- monoclinic AlGa3TeSe2S in Pm: rVV10 CBM effective mass 0.15 m₀
- rhombohedral La2CoGe in R3m, in the La2CoSi lattice: DFT-PBEsol density of states within about 0.2 eV of the Fermi energy 1.060 states/eV per atom, mean Fermi velocity ⟨vF⟩ 2.301 10⁵ m/s
- chalcopyrite AgAlS2 in I-42d, -1.2% biaxial strain in the (001) plane: PET-OMAD-S (machine-learned potential) lowest Γ-point phonon frequency excluding acoustic modes (imaginary reported as negative) 33.43 cm^-1, Tr(κL)/3 at 300 K 1.129 W/mK, lattice thermal conductivity perpendicular to the c axis at 300 K 1.121 W/mK, lattice thermal conductivity parallel to c (300 K) 1.144 W/mK, average lattice thermal conductivity of the isotopically pure crystal at 300 K 1.133 W/mK
- tetragonal Hf3SnO8 in I-42m, biaxially strained by +3.6% in the (001) plane: DFT-PBEsol lowest Γ-point phonon frequency excluding acoustic modes (imaginary reported as negative) -34.61 cm^-1, mean clamped-ion dielectric constant 5.279, isotropically averaged refractive index n(λ → ∞) 2.298, linear birefringence (e-ray index minus o-ray index) -0.149
- tetragonal TiMoRu3Ir3 in P4mm: PET-OMat-S (machine-learned potential) bulk modulus K 270 GPa
- AgCdPO4 in I-4: MACE-MPA-0+D3(BJ) (machine-learned potential) (remark: without LO-TO splitting) highest phonon wavenumber at q = 0 (without LO–TO splitting) 954 cm^-1
- rhombohedral GaAl2B2As5 in R3m: DFT-PBEsol lowest Γ-point phonon frequency excluding acoustic modes (imaginary reported as negative) 49.79 cm^-1
- tetragonal Y2VSbO8 in I-4m2: DFT (LDA) computed Eg (direct) 3.173 eV
- orthorhombic VRu in Cmmm: DFT-r2SCAN (remark: without LO-TO splitting) highest phonon wavenumber at q = 0 (without LO–TO splitting) 270 cm^-1
- cubic MgScPdIn in F-43m: DFT-PBEsol C44 53.98 GPa, Drude plasma energy ħω_p averaged over directions 5.284 eV, orientationally averaged ρλ figure of merit 11.20 10⁻¹⁶ Ω m², Hill-averaged Poisson ratio 0.352
- Ru3PdAl4 in Pmmm: DFT-PBEsol atomic volume 13.3 Å3/atom
- rhombohedral SrAlGaB2O7 in R3: r2SCAN+D3(BJ) computed Eg (direct) 4.979 eV
- trigonal KSrRhF6 in P312: DFT (LDA) atomic volume 15.6 Å3/atom
- wolframite InTaO4 in P2/c, +2.25% shear strain between [100] and [010]: DFT-r2SCAN total (electronic + ionic) dielectric constant 17.0
- GeSb3 in R-3m: DFT-PBEsol (remark: doubtful) density of states within about 0.4 eV of the Fermi energy 0.395 states/eV per atom, mixing enthalpy (reference states: Sb and Ge, both in space group R-3m) 25.30 meV/atom
- trigonal Ge2SSe3 in P-3m1: r2SCAN+rVV10 lowest Γ-point phonon frequency excluding acoustic modes (imaginary reported as negative) 75.93 cm^-1
- SO2 in P212121, +1.5% shear strain between [001] and [010]: PET-MAD-S 1.6+D3(BJ) (machine-learned potential) E_strain 0.135 meV/atom, σ_shear 0.150 GPa
- Pt3Zn in Cmmm: r2SCAN+SOC density of states within about 0.2 eV of the Fermi energy 0.648 states/eV per atom, mean Fermi velocity ⟨vF⟩ 4.975 10⁵ m/s
- AlGeSb in R-3m: DFT-PBEsol density of states within about 0.2 eV of the Fermi energy 0.104 states/eV per atom, Hill shear modulus 26.60 GPa, modulus of elasticity (Hill average) 68.54 GPa, C11 87.96 GPa, C12 35.79 GPa, C13 31.93 GPa
- trigonal Al2S3 in P3m1: r2SCAN+D3(BJ) crystallographic density Dx 2.575 g/cc, avg. NN distance rNN 2.265 Å, lattice parameter a 3.550 Å, lattice parameter c 8.868 Å, avg. 1NN shell distance (S site) 2.289 Å [measured: Al2S3 (wurtzite): density = 2550 kg/m³]
- trigonal TaV3Ga2C2 in P3m1: DFT-PBEsol ρ(300 K) 22.3 μΩ·cm
- monoclinic Zn2ScPd2 in C2/m, in the Mg2ScPd2 lattice: DFT-PBEsol (remark: without LO-TO splitting) highest phonon wavenumber at q = 0 (without LO–TO splitting) 185 cm^-1
- cubic TaNi2Pb in Fm-3m: DFT-PBEsol lowest Γ-point phonon frequency excluding acoustic modes (imaginary reported as negative) 110.0 cm^-1
- rhombohedral ZnHgPb2O6 in R3: DFT-PBEsol Hill shear modulus 46.90 GPa, modulus of elasticity (Hill average) 125.7 GPa, ω_max(Γ) of the simulation cell 548.7 cm^-1, energy relative to the composition-weighted average of ZnPbO3 and HgPbO3 in their R3c forms 9.992 meV/atom, Hill-averaged Poisson ratio 0.340, longitudinal acoustic velocity (polycrystalline average) 4.461 km/s